First-principles data

1. (0001)-oriented β-Si3N4 with surface concentrations of 6.0 × 10¹⁴ NH2/cm² and 6.0 × 10¹⁴ NH/cm², Si atom (in H7HfIN3Si; bonded to 2 H, N and I) of the adsorbed product of the step Hf-N-H* + SiH2I2 → Hf-N-SiH2I* + HI (earlier: HfCl4 binds at N-H and loses Cl as HCl, then NH3 replaces the grafted group's Cl with NH2, releasing HCl (three times)), adsorbed at a surface density of 0.67 × 10¹⁴ per cm²: r2SCAN on r2SCAN+rVV10 geometries (remark: the product may have lower forms) net Bader charge of the silicon atom in the ground state 2.62 e, final-state partial charge on Si from Bader analysis, including the charge of the core hole 1.84 e, gain in QTAIM electron population of the adsorbate due to the core hole (exaggerates the charge transfer) 0.15
2. quartz (SiO2) (P3221), Si-site Al next to Si-site C, charge state -1: DFT-r2SCAN net atomic charge from Bader analysis for one Si atom 4.4 Å from the center of the defect 3.22 e
3. Si(100)-(2×1) with two H atoms per dimer, one at each end, surface Si atom (bonded to 3 Si, and to Al of the adsorbate; level with the adsorbate-free surface's top heavy atom) beside the adsorbed product of the step Si-H* + AlCl3 → Si-AlCl2* + HCl, adsorbed at a surface density of 0.85 × 10¹⁴ per cm²: r2SCAN on r2SCAN+rVV10 geometries (remark: the product may have lower forms) net Bader charge of the silicon atom in the ground state -0.53 e, final-state partial charge on Si from Bader analysis, including the charge of the core hole -1.62 e
4. adsorbate-free (111) surface of CoSi2 with Si/Co/Si as its top three atomic layers, surface Si atom (bonded to 3 Co and 3 Si, and to C of the adsorbate; level with the adsorbate-free surface's top heavy atom; one of 2 alike) beside reacted AlEt3 (split into C2H5Al (on Co and Si) and 2 × C2H5 (on Si)), adsorbed at a surface density of 0.91 × 10¹⁴ per cm²: r2SCAN on r2SCAN+rVV10 geometries (remark: other products may be lower) net Bader charge of the silicon atom in the ground state 1.00 e, final-state partial charge on Si from Bader analysis, including the charge of the core hole -0.07 e
5. bare Ru(0001), Si atom (bonded to 2 N and 2 C) of intact adsorbed SiMe2(NMe2)2, coverage 0.99 per nm²: r2SCAN on r2SCAN+rVV10 geometries (remark: the hole is probably overscreened in this small cell) final-state partial charge on Si from Bader analysis, including the charge of the core hole 2.30 e, gain in QTAIM electron population of the adsorbate due to the core hole (exaggerates the charge transfer) 0.52
6. bare NiSi (010) substrate (Pnma axes, b < a, c), surface Si atom (bonded to H, 4 Ni and Si; 0.1 Å above the adsorbate-free surface's top heavy atom; one of 2 alike) beside reacted Si2H6 (split into H4Si2 (on Ni) and 2 × H (on Si)), adsorbed at a surface density of 0.89 × 10¹⁴ per cm²: r2SCAN on r2SCAN+rVV10 geometries (remark: the thin slab distorts; the surface is metastable, as it has a lower form; other products may be lower) net Bader charge of the silicon atom in the ground state 0.91 e, final-state partial charge on Si from Bader analysis, including the charge of the core hole 0.00 e, range of initial-state Si 2p3/2 core-level shifts among like atoms (max − min) 0.25 eV
7. bare C54-TiSi2(001), surface Si atom (bonded to Si and 4 Ti, and to W of the adsorbate; 0.1 Å below the adsorbate-free surface's top heavy atom; one of 2 alike) beside reacted WF6 (split into F4W (on Si and Ti), F (on Si and Ti) and F (on Ti)), coverage 0.64 per nm²: r2SCAN on r2SCAN+rVV10 geometries (remark: the thin slab distorts; the surface is metastable, as it has a lower form; other products may be lower) net Bader charge of the silicon atom in the ground state -0.48 e, final-state partial charge on Si from Bader analysis, including the charge of the core hole -1.10 e, range of initial-state Si 2p3/2 core-level shifts among like atoms (max − min) 0.12 eV
8. 4H-SiC, C-site N next to a F interstitial, 4H polytype, 0 charge state, C site with 4 Si neighbors at 1.89 Å: DFT-r2SCAN mean Bader charge on 2 Si atoms at 1.6 Å from the defect centre 2.79 e, mean Bader charge on 2 Si atoms at 2.6 Å from the defect centre 2.79 e, mean Bader charge on 4 C atoms at 2.6 Å from the defect centre -2.68 e, net atomic charge from Bader analysis for one Si atom 2.7 Å from the center of the defect 2.71 e, net atomic charge from Bader analysis for one Si atom 2.8 Å from the center of the defect 2.74 e, net atomic charge from Bader analysis for one C atom 3.5 Å from the center of the defect -2.67 e
9. bare Mo(110), Si atom (in C5H15N2Si; bonded to 2 N and C, and to 2 Mo of the surface) of reacted SiMe2(NMe2)2 (split into C5H15N2Si (on Mo) and CH3 (on Mo)), coverage 0.89 per nm²: r2SCAN on r2SCAN+rVV10 geometries (remark: other products may be lower) net Bader charge of the silicon atom in the ground state 1.92 e, final-state partial charge on Si from Bader analysis, including the charge of the core hole 1.46 e, gain in QTAIM electron population of the adsorbate due to the core hole (exaggerates the charge transfer) 0.84
10. bare NiAl(110), Si atom (in C2H6ClSi; bonded to 2 C and Cl, and to Ni of the surface) of reacted SiMe2Cl2 (split into C2H6ClSi (on Al and Ni) and Cl (on Al and Ni)), coverage 1.08 per nm²: r2SCAN on r2SCAN+rVV10 geometries (remark: other products may be lower) net Bader charge of the silicon atom in the ground state 2.06 e, final-state partial charge on Si from Bader analysis, including the charge of the core hole 1.10 e, gain in QTAIM electron population of the adsorbate due to the core hole (exaggerates the charge transfer) 1.03